DFT results

| formula | symmetry | theory | result |
|---|---|---|---|
| Na3Sr3Zn | Imm2 | r²SCAN | magnetic moment 0.00 Bohr magnetons per atom |
| NaInSnSe4 | I-4, No. 82 | HSE06 | theoretical direct gap Eg^dir 2.53 eV; D_calc 4.17 g cm⁻³; E_hull (compound itself excluded from the hull) 1 meV per atom |